DFT results

According to r2SCAN+rVV10, hexagonal RbNbSe2 in P6_3/mmc has a calculated band-gap energy of 0.8 eV. At the HSE level, trigonal TlZn2RhSe4 in P-3m1 shows a calculated band-gap energy of 1.3 eV.